Computed values

## Fe₂Co₃Ga [Cmmm, #65]
vdW-DF-cx results
density of electronic states g(E) within roughly 0.2 eV on either side of the Fermi level: 0.514 states/eV per atom
spin polarization near EF: -20.95 %
maximum atom-resolved spin moment: 2.698 μ_B

## W₂CoNi₄Cu [P4/mmm, #123]
SevenNet-0 (machine-learned potential) results
enthalpy of formation: -0.04 eV/atom

## Hf₄Cr₃C₂N₅ [R3m, #160]
PBEsol+DMFT results
maximum long-time d-shell magnetic moment in the paramagnetic phase: 2.652 μ_B
max. instantaneous d moment: 3.029 μ_B

## Pt₂Ge₂TeSe [P2₁, #4], [010] axis strained uniaxially by +2%
evGW0@r2SCAN results
theoretical smallest valence-to-conduction band gap at the same k-point: 1.396 eV